crystal & space group & method & vibrational free energy (50 K) [meV/atom] & vibrational free energy (100 K) [meV/atom] & vibrational free energy (200 K) [meV/atom] & vibrational free energy (298 K) [meV/atom] & vibrational free energy (600 K) [meV/atom] & vibrational free energy (1000 K) [meV/atom] \\
\hline
zirconium(IV) selenide & P2$_1$/m & DFT-r2SCAN & 28 & 24 & 3 & -28 & -168 & -413 \\
ordered Mg$_{0.5}$Cd$_{0.5}$Se & Pc & r2SCAN+rVV10 & 27 & 21 & -3 & -37 & -187 & -445 \\
dicesium uranium hexachloride & P$\bar{3}$m1 & r2SCAN+U & 19 & 10 & -22 & -65 & -242 & -537 \\
manganic fluoride & C2/c & r2SCAN+U & 54 & 52 & 41 & 22 & -77 & -264 \\
SrSiTeO$_6$ & P312 & DFT-r2SCAN & 81 & 80 & 72 & 59 & -15 & -166 \\
In2Te2Se & Cc & r2SCAN+rVV10 & 19 & 11 & -19 & -61 & -232 & -520 \\
ordered Zr$_{0.75}$Ti$_{0.25}$N & R$\bar{3}$m & DFT-r2SCAN & 63 & 62 & 54 & 39 & -46 & -214 \\
BaNiNpS3 & Cmcm & DFT-r2SCAN & 31 & 27 & 8 & -23 & -158 & -398 \\
MnCoAl$_2$ & P4/mmm & DFT-r2SCAN & 49 & 48 & 38 & 19 & -78 & -265 \\
Ag$_2$ScInSe$_4$ & I$\bar{4}$ & r2SCAN+rVV10 & 22 & 14 & -15 & -55 & -222 & -504 \\
Nb$_4$AlC$_3$ MAX phase & - & DFT-r2SCAN & 67 & 66 & 57 & 42 & -42 & -209 \\
2H delafossite copper(I) gallium oxide & - & DFT-r2SCAN & 65 & 63 & 53 & 36 & -53 & -227 \\